Compound & Space group & Case & Theory & Mean ¹¹³Cd magnetic shielding constant [ppm] & Spread of ¹¹³Cd σ_iso over crystallographic sites [ppm] \\
\hline
Cd2AgNaF6 & Pmc21, #26 & element: Cd & r2SCAN-L & 3969 & 0 \\
CdAgF3 & Pnma, #62 & element: Cd & r2SCAN-L & 3972 & 0 \\